DFT results

## nickel zinc titanium oxide (NiZnTi2O6) (#146), -3% strain along [1-100], no Poisson relaxation
DFT-PBEsol results
maximum site-projected spin moment: 1.477 μ_B
strain-induced change in total energy: 10.41 meV/atom
uniaxial stress (+ tensile, − compressive): -10.77 GPa

## CdCl2-type NiCl2, P = 3 GPa
DFT (LDA) results
maximum site-projected spin moment: 1.403 μ_B
measured: NiCl2 (CdCl2 type, R-3m) at ambient pressure: ordered moment 2.11 μB (for Ni)

## europium copper phosphide (EuCuP2) (#62)
PBE+U results
maximum site-projected spin moment: 6.680 μ_B

## W2NiBP2 (C2/m)
DFT-PBE results
maximum site-projected spin moment: 0.000 μ_B

## Cr4Mn19B2C4 (Imm2)
DFT-PBE results
maximum site-projected spin moment: 2.240 μ_B

## yttrium nickel aluminum sulfide (Y3NiAlS7) (#173), ε_biax = +2% in the (0001) plane, all other strains zero
DFT-PBE results
remark: not the ground state; doubtful
maximum site-projected spin moment: 0.123 μ_B

## sodium chromium oxide (NaCr4O8) (#1)
PBE+U results
maximum site-projected spin moment: 2.780 μ_B

## sigma-Ni2P2O7, ε_biax = +2% in the (001) plane, all other strains zero
DFT-PBEsol results
remark: not the ground state
maximum site-projected spin moment: 1.626 μ_B
strain-induced change in total energy: 6.632 meV/atom
mean biaxial stress (tension positive): 5.520 GPa

## cadmium copper oxide (Cd3CuO4) (#12)
DFT-HSE06 results
maximum site-projected spin moment: 0.755 μ_B

## KNiSi2O6 (C2/c)
DFT-r2SCAN results
maximum site-projected spin moment: 1.440 μ_B

## BiMnSe3 (C2/m), on the lattice of BiMnS3
rev-vdW-DF2 results
maximum site-projected spin moment: 2.477 μ_B

## CdCl2-type CoCl2 (R-3m), +1.6% uniaxial strain along [11-20]
rVV10 results
maximum site-projected spin moment: 2.505 μ_B
strain-induced change in total energy: 0.881 meV/atom
uniaxial stress (+ tensile, − compressive): 0.842 GPa
measured: unstrained CoCl2 (rhombohedral, R-3m): ordered moment 3 μB (for Co, neutron diffraction)

## magnesium mercury chromium fluoride (MgHgCrF6) (#102)
DFT-r2SCAN results
maximum site-projected spin moment: 3.690 μ_B

## cesium iron bromide (CsFeBr4) (#123), in the RbFeBr4 lattice
DFT-PBEsol results
maximum site-projected spin moment: 3.501 μ_B

## MnZnTe2 (Cm), +1.5% biaxial strain in the (010) plane, other dimensions held
DFT (LDA) results
maximum site-projected spin moment: 4.612 μ_B

## HfNb2TiO8 (Pmm2)
optB88-vdW results
maximum site-projected spin moment: 0.491 μ_B

## Bi2Mn2O3Se2 (#139), uniaxially strained by +3% along [100]
DFT-HSE06 results
remark: not the ground state
maximum site-projected spin moment: 4.049 μ_B

## tantalum tungsten rhenium sulfide (TaW2ReS8) (#187)
PBE+D3(BJ) results
remark: doubtful
maximum site-projected spin moment: 0.473 μ_B

## chromium tin telluride (CrSnTe3), nanosheet
HSE03 results
maximum site-projected spin moment: 3.370 μ_B

## nickel tin oxide (NiSnO3) (#148)
PBEsol+U results
maximum site-projected spin moment: 1.712 μ_B

## Li2MnZrF8 (I-4)
PBE+U results
maximum site-projected spin moment: 4.700 μ_B

## potassium platinum iron fluoride (KPtFeF5) (#74)
PBE+U results
maximum site-projected spin moment: 3.780 μ_B

## strontium manganese oxide (Sr3Mn2O6) (#167)
PBE+U results
maximum site-projected spin moment: 4.540 μ_B

## gadolinium nickel boride (GdNi4B4) (#137)
PBE+U results
maximum site-projected spin moment: 6.880 μ_B

## Ba2ZnReO6 (Fm-3m)
DFT-r2SCAN results
maximum site-projected spin moment: 0.800 μ_B

## Fe-Co-Ni compound FeCo2Ni (#123), uniaxially strained by -1% along [100]
DFT (LDA) results
maximum site-projected spin moment: 2.393 μ_B
strain-induced change in total energy: 0.521 meV/atom
uniaxial stress (+ tensile, − compressive): -1.729 GPa

## lithium cobalt aluminum fluoride (LiCoAlF6) (#163)
PBE+U results
maximum site-projected spin moment: 2.820 μ_B

## cadmium iron bromide (CdFeBr4), nanosheet
DFT-HSE06 results
maximum site-projected spin moment: 3.625 μ_B

## titanium vanadium ruthenium oxide (TiV2RuO6) (#146)
DFT-r2SCAN results
maximum site-projected spin moment: 1.884 μ_B

## zirconium vanadium oxide (ZrVO4) (#26), ferromagnetic
HSE03 results
maximum site-projected spin moment: 0.769 μ_B

## magnesium chromium oxide (MgCr7O12) (#204)
DFT-r2SCAN results
maximum site-projected spin moment: 3.040 μ_B

## iron indium fluoride (FeInF5) (#63)
PBE+U results
maximum site-projected spin moment: 3.790 μ_B